r2SCAN+rVV10 predicts that Ba1 Hg1 Se2 (Pnnm) has a net magnetic moment μ of 0.00 Bohr magnetons per atom.
r2SCAN meta-GGA predicts that Ge1 Hf1 Ir1 (P31m) has a net magnetic moment μ of 0.00 Bohr magnetons per atom.
r2SCAN+U gives Cr1 O4 Os1 (Pnc2) a net magnetic moment μ of 0.00 Bohr magnetons per atom.
PBE0 predicts that F6 In1 Na1 Tl2 (Fm-3m) has a net magnetic moment μ of 0.00 Bohr magnetons per atom.
r2SCAN+U gives Ac2 Co1 Mn1 O6 (Fm-3m) a net magnetic moment μ of 0.60 Bohr magnetons per atom.
r2SCAN meta-GGA gives B2 Be1 Ir5 Sc2 (P4/mbm) a net magnetic moment μ of 0.00 Bohr magnetons per atom.
DFT (PBE) gives Cl6 Sn1 Tl2 (Fm-3m) a net magnetic moment μ of 0.00 Bohr magnetons per atom.
DFT (PBE) gives B5 Ca2 Ru3 (C2) a net magnetic moment μ of 0.00 Bohr magnetons per atom.
r2SCAN+rVV10 predicts that Cl1 I1 Pb1 (Amm2) has a net magnetic moment μ of 0.00 Bohr magnetons per atom.
r2SCAN meta-GGA gives Dy1 Ir1 Pb1 Rh3 (R3m) (remark: 4f moments left out) a net magnetic moment μ of 0.00 Bohr magnetons per atom.
r2SCAN meta-GGA gives La1 Pa2 Zn9 (R-3m) (remark: the magnetic order is undecided) a net magnetic moment μ of 0.12 Bohr magnetons per atom.
r2SCAN meta-GGA predicts that B1 Ge1 Lu1 Ni4 (F-43m) has a net magnetic moment μ of 0.00 Bohr magnetons per atom.
optB86b-vdW predicts that TlOH·H2O (Cmc21) has a net magnetic moment μ of 0.00 Bohr magnetons per atom.
r2SCANh gives Bi1 Br1 Lu2 O4 (P4mm) a net magnetic moment μ of 0.00 Bohr magnetons per atom.
r2SCANh predicts that Cd1 Lu2 O6 Sn1 (R3) has a net magnetic moment μ of 0.00 Bohr magnetons per atom.
r2SCAN meta-GGA predicts that Ag1 O4 Tc1 (I4_1/amd) has a net magnetic moment μ of 0.00 Bohr magnetons per atom.